Computed values

With optB86b-vdW, we obtain for cubic Rh3Ru [Pm-3m, No. 221] a DOS within ~0.2 eV of EF of 1.227 states/eV per atom and a mean Fermi speed of 5.084 10⁵ m/s.